First-principles data

Rh (No. 225), magnesium atoms randomly occupying rhodium lattice sites, 2.9 defects per 100 lattice sites by GGA-PBEsol => root-mean-square displacement of atoms from their ideal lattice positions 0.02 Å, largest principal strain against the equal-volume perfect lattice in any cell, good to 2 points 0.1 %
4H-SiC (No. 186), beryllium–gallium complex (BeSi–GaSi), 4H polytype, charge 0, spin 1/2, on the hexagonal site of Si and the hexagonal site of Si, about C1 symmetry, nucleus: Si with 4 C at 1.85 to 1.91 Å, 1.87 Å from the atom with the most spin by HSE (remark: not fully relaxed; probably depends on the cell's size; the isotropic part lacks core polarization) => ²⁹Si isotropic hyperfine coupling constant 19.8 MHz, anisotropic part b of the silicon-29 hyperfine interaction (where A∥ = a + 2b) -1.10 MHz
SiF4(a) → SiF3(a) + F(a) on the Pt(111) facet by harmonic transition-state theory on r2SCAN+rVV10//rev-vdW-DF2 (remark: the same calculation in rev-vdW-DF2 missed its lab check on barriers) => log10 kf(200 °C) in s⁻¹ 1.2, log10 kf(300 °C) in s⁻¹ 3.0, log10 kf(400 °C) in s⁻¹ 4.3, lg(k_rev/s⁻¹) at 300 °C, site-normalised, unit coverages 10.8, log₁₀ of the surface reaction probability per collision from the gas phase at 300 °C -9.1
Zr (No. 194), interstitial lithium diffusion by r²SCAN => magnetic moment of the lithium atom in the minimum-energy configuration 0 μB, relaxation volume in the lowest-energy state 13.3 Å^3, minimum Li-Zr distance in the ground state 2.33 Å
amorphous InGaZnO4, O atom (bonded to 3 In and 1 Zn; 2.53 Å from the defect) at an O vacancy with one H 3.4 Å away (charge -1; as H on metal; the missing O was bonded to 3 In and 1 Ga; the metals nearest to the vacant site are Ga at 1.5 Å, Zn at 1.9 Å, Ga at 2.2 Å, Zn at 3.2 Å and Ga at 3.3 Å) by r²SCAN (remark: not checked against measurements; a learned potential made the glass; metals trap two of the electrons, and in HSE06 such forms are almost never as stable as charge +1; without the cell's charged background, about 0.2 eV higher per unit of positive charge; with the core hole its sign may differ) => O 1s BE shift (initial state only) vs. mean O BE of the defect-free film -0.60 eV, change in the atom's initial-state O 1s binding energy on introducing the defect -0.10 eV
bare Ge(111), with adatoms and rest atoms (2×2), etch step PF3(g) → F (on 1 Ge) + PF2 (on 1 Ge) (PF3 breaking its P-F bond), 1.66 nm² slab model by r2SCAN+rVV10 (remark: so low a frequency is only rough) => lower bound on the magnitude of the TS imaginary frequency 169 cm-1
RuSi (No. 221), one-dimensional strain normal to (111), laterally clamped by r²SCAN (remark: past the first instability in r2SCAN) => lowest vibrational frequency of a small supercell strained 9% in tension (rigid translations removed, imaginary shown as negative) -2.95 THz, lowest vibrational frequency of a small supercell strained 12% in tension (rigid translations removed, imaginary shown as negative) -4.16 THz, lowest vibrational frequency of a small supercell strained 21% in tension (rigid translations removed, imaginary shown as negative) -5.39 THz
Mo (No. 229), chromium atoms randomly occupying molybdenum lattice sites, 25.0 for every 100 sites of the host lattice, starting from ferromagnetic order by r2SCAN on PBEsol geometries (remark: from only two cells; some moments ended antiparallel, which may not be the lowest order; this functional tends to overestimate metals' moments) => mean absolute value of the on-site magnetic moments mi 0.15 μB, highest absolute value of the atom-resolved magnetic moments mi 1.65 μB
amorphous oxide with a metal composition of In:Ga:Zn = 1:2:1, O atom (bonded to 1 In and 3 Zn; 3.35 Å from the defect) at interstitial H (charge -1; as a hydroxyl; nearest metals Zn at 2.3 Å, Ga at 2.6 Å, In at 2.7 Å, In at 2.7 Å and In at 2.8 Å) by HSE06 on r2SCAN geometries (remark: such values missed their lab check; a learned potential made the glass; metals trap two of the electrons, and in HSE06 such forms are almost never as stable as charge +1; includes a lasting rearrangement of the glass) => ¹⁷O quadrupolar coupling constant C_Q -2.03 MHz
zinc-blende GaP (No. 216), cadmium–nitrogen complex (CdGa–NP), C3v-symmetric defect, net charge -1 by PBEsol at r2SCAN's lattice => average N–Ga bond length (3 bonds of the defect N, 64-site supercell, single k-point) 1.991 Å
amorphous Ga-Zn-O with Ga:Zn = 5:1, O atom (bonded to 2 Ga and 1 Zn; 3.37 Å from the defect) at an O vacancy (charge +2; the missing O was bonded to 3 Ga; nearest metals Ga at 2.0 Å, Ga at 2.2 Å, Ga at 2.2 Å, Ga at 3.1 Å and Ga at 3.6 Å) by r²SCAN (remark: such values missed their lab check; a learned potential made the glass) => ¹⁷O quadrupolar coupling constant C_Q 5.18 MHz, ηQ 0.14
initially clean Cu(110) with 16.7 Cl atoms added per nm², recoil ejection of Cl from the surface, Cl recoil perpendicular to and away from the surface, site 2.61 Å below the outermost atom, 2 Cl–Cu surface bonds, cell area 0.72 nm², 0 K by r²SCAN => mean chlorine-copper bond length to the surface before the kick 2.17 Å, QTAIM charge of the kicked Cl atom prior to the kick -0.51 e, average net atomic charge (Bader) per Cu atom bonded to it before the recoil is applied 0.62 e
Al(C2H5)3 adsorbed on the Al-terminated Al3Ta(110) surface pre-covered by 15.1 F nm⁻², lateral cell area: 1.4 nm² by r2SCAN+rVV10//rev-vdW-DF2 (remark: the same calculation in rev-vdW-DF2 missed its lab check on clean surfaces; the surface itself rearranges; an adsorbed state may be short-lived; it may split as it lands; the layer has a lower arrangement that the search missed; the search may have missed a lower arrangement of the layer; may include a further rebuilding of the surface; it binds differently on the clean surface) => adsorption energy penalty vs. the clean surface (positive = weaker binding) 0.48 eV
hydrogen interstitial defect in amorphous In-Si-Zn oxide of metal composition In:Si:Zn = 3:1:2, S3 (145-atom structural model) by r2SCAN + transition-state theory (remark: a learned potential made the glass; the activation energy is too high, to judge by measurements on In-Ga-Zn oxides) => defect diffusivity at 100 °C in charge state +1, as log10(D in cm²/s) -17.7, defect diffusivity at 200 °C in charge state +1, as log10(D in cm²/s) -14.3, defect diffusivity at 300 °C in charge state +1, as log10(D in cm²/s) -12.1, defect diffusivity at 400 °C in charge state +1, as log10(D in cm²/s) -10.5
As vacancy near the heterointerface of In0.5Ga0.5As grown pseudomorphically on InP(001), located in In0.5Ga0.5As, interface 1 at a distance of 0.8 Å by HSE (remark: one site in one model; one charge is only metastable; this method missed its lab check) => +3/+2 CTL relative to the In0.5Ga0.5As VBM -0.04 eV, +3/+1 CTL relative to the In0.5Ga0.5As VBM -0.27 eV, +2/+1 CTL relative to the In0.5Ga0.5As VBM -0.50 eV, +1/0 CTL relative to the In0.5Ga0.5As VBM 0.69 eV, +1/-1 CTL relative to the In0.5Ga0.5As VBM 0.63 eV, 0/-1 CTL relative to the In0.5Ga0.5As VBM 0.57 eV
intermediate of the gas-phase ligand exchange Rh(hfac)(CO)2 + AlH(CH3)2 → RhH(CO)2 + Al(hfac)(CH3)2, singlet, with both the old and the new bonds; hfac: hexafluoroacetylacetonate by PBE0-D3(BJ)//ωB97X-D3(BJ) (remark: not checked against measurements) => enthalpy change from the free reactants at 298 K -135.9 kJ mol⁻¹